Task: estimate the DFT-PBEsol result for CsAlF4 (I-4m2) (remark: doubtful).
Answer: computed electronic band gap 6.70 eV

Task: estimate the TPSS result for orthorhombic CsLiTa2O6 (Amm2, No. 38).
Answer: computed electronic band gap 2.90 eV